- ordered SiTe0.5Se0.5 (Pm, monoclinic): PBEsol modulus of elasticity in shear 32 GPa, Young's modulus 78 GPa
- SrGe2 (I41/amd): r²SCAN heat of formation -0.5 eV atom⁻¹
- CuV2O6 (copper metavanadate) (P-1, triclinic): Boltzmann equation in the hybrid HSE06 κ_C/(κ_P + κ_C) at 300 K (phonon BTE, HSE06) 9.14 %, average fractional linewidth Γ/ω at T = 300 K from the HSE06 phonon BTE 3.01 %
- Ba3Al5(0001) slab (P63/mmc, hexagonal): r²SCAN work function 2.4 eV
- Ba2Sc2O5 (Ima2, orthorhombic): PBE0 magnetic moment 0.0 μB per atom
- α-magnesium, spin-orbit: if heavy: anisotropic Eliashberg theory in r²SCAN anisotropic Eliashberg T_c (r2SCAN, with any spin-orbit correction) 0.0 K
- stannite Cu2CdSiTe4 (I-42m): HSE06 calculated energy band gap 1.3 eV
- 1T-titanium ditelluride (P-3m1, trigonal): r²SCAN+D4 magnetic moment 0.0 μB per atom